Q: What does PBEsol give for H migration along the hcp Ru (11-24)[1-100] symmetric tilt GB (remark: the same calculation in r2SCAN missed its lab check)?
A: The ΔE_seg (reference: most stable solute site in bulk Ru, negative = segregation favored) is -0.40 eV.